{"formula": "ordered Cd0.5Zn0.5S (11-20)", "sg": "P3m1", "case": "3.9 Å film", "xc": "DFT (PBEsol)", "mean NN distance [Å]": 2.294, "distance between the top and bottom atomic planes of the slab [Å]": 2.532, "minimum interatomic distance [Å]": 2.243}
{"formula": "TiSe2", "case": "free-standing 2D crystal", "xc": "hybrid DFT (HSE06)", "EA [eV]": 5.30}
{"formula": "In3PAsSb (11-20)", "sg": "P3m1", "case": "6.5 Å film", "xc": "DFT (PBEsol)", "mean NN distance [Å]": 2.618, "distance between the top and bottom atomic planes of the slab [Å]": 5.259, "minimum interatomic distance [Å]": 2.517}
{"formula": "Mg3P2 (11-20)", "sg": "P-3m1", "case": "8.3 Å film", "xc": "PBE0@PBE", "theoretical E_g [eV]": 2.27, "measured": "bulk Mg3P2 (Ia-3): band gap 1.6 eV (approximate value)"}
{"formula": "TiHf2NbO8", "sg": "Pmmm", "case": "neutral oxygen vacancy (next to 2 Hf and 1 Nb), 36-atom cell", "xc": "DFT (LDA)", "density of states within about 0.4 eV of the Fermi energy [states/eV per atom]": 0.265}
{"formula": "ordered Sn0.75Ge0.25", "sg": "P-4m2", "xc": "DFT (PBEsol)", "remark": "doubtful: it includes the strain energy of another functional's geometry", "mixing enthalpy (reference states: Ge and Sn, both in space group Fd-3m) [meV/atom]": 34.58}
{"formula": "GeSi2O6", "sg": "C2", "xc": "DFT (PBE)", "volume [Å³/atom]": 13.3}
{"formula": "ordered Hf0.5Ti0.5Si2", "sg": "Amm2", "case": "gallium on the silicon site (site 3 of 4), 25% Ga", "xc": "DFT (PBE)", "density of states within about 0.4 eV of the Fermi energy [states/eV per atom]": 0.292}
{"formula": "HfC", "sg": "I4/mmm", "case": "neutral carbon vacancy, under +0.5% of biaxial strain in the (001) plane, 32-atom cell, Hf-rich", "xc": "MACE-MPA-0 (machine-learned potential)", "ΔE_f [eV]": -0.57}
{"formula": "InAlO3", "sg": "R3c", "xc": "DFT (PBEsol)", "unit-cell edge length a [Å]": 5.150, "cell parameter along the c axis [Å]": 13.34, "mass density [g/cm³]": 6.172, "mean NN distance [Å]": 1.935, "mean bond length at the In site for 6-fold coordination [Å]": 2.195}
{"formula": "In8Se4Te3S", "case": "sheet", "xc": "PET-OMat-S (machine-learned potential)", "remark": "doubtful: the cell and its end members may not have kept one structure", "mixing energy relative to isostructural In2SeS and In2SeTe sheets [meV/atom]": -2.369}
{"formula": "fcc Ag (111)", "case": "12.0 Å film", "xc": "revPBE", "density of states within about 0.2 eV of the Fermi energy [states/eV per atom]": 0.285}
{"formula": "MoSSe", "sg": "P-6m2", "case": "Fe substituting for Mo (next to 6 Se), 1 in 8", "xc": "rev-vdW-DF2", "ΔE_sub [eV]": 2.24}
{"formula": "Nb2CN", "sg": "Pm", "xc": "optB88-vdW", "density of states within about 0.4 eV of the Fermi energy [states/eV per atom]": 0.374}
{"formula": "ordered Zn0.75Cd0.25Te", "sg": "P-43m", "xc": "PET-MAD-S 1.6 (machine-learned potential)", "volume [Å³/atom]": 30.1}
{"formula": "BiSb3Se3Te3", "sg": "Pm", "case": "sheet, 3 layers", "xc": "PBE+D3(BJ)", "energy of cleavage [J/m²]": 0.46}
{"formula": "WMoS2Se2", "sg": "Cm", "case": "free-standing 2D crystal, 2 layers", "xc": "HSE06@PBE", "remark": "doubtful", "ionization potential [eV]": 4.91}
{"formula": "CoNiSi2 (001)", "sg": "P21", "case": "4.4 Å film", "xc": "DFT (r2SCAN)", "density of states within about 0.2 eV of the Fermi energy [states/eV per atom]": 0.543}
{"formula": "InS", "sg": "P63/mmc", "case": "sheet, 4 layers", "xc": "PBEsol+D3(BJ)", "ionization potential [eV]": 5.83}
{"formula": "body-centered cubic Mo (110)", "case": "11.1 Å film", "xc": "r2SCAN+D3(BJ)-ATM+SOC", "surface energy [J/m²]": 3.36, "measured": "Mo (bcc, Im-3m): mean surface energy 2.2 J/m²"}
{"formula": "Sr2PbAl3Ge3H3", "sg": "R3", "xc": "DFT (PBEsol)", "K_0 [GPa]": 52}
{"formula": "NiAs-type CrTe (11-20)", "case": "8.1 Å film", "xc": "DFT (PBEsol)", "density of states within about 0.4 eV of the Fermi energy [states/eV per atom]": 0.671, "spin polarisation near the Fermi level [%]": 36.58, "largest atomic spin magnetic moment [μ_B]": 3.381}
{"formula": "GaAlPSb (11-20)", "sg": "P3m1", "case": "8.3 Å film", "xc": "hybrid DFT (HSE06)", "ionization potential [eV]": 5.46}
{"formula": "MgCdZn2Te4 (010)", "sg": "Cm", "case": "6.7 Å film", "xc": "WC", "ionization potential [eV]": 5.39}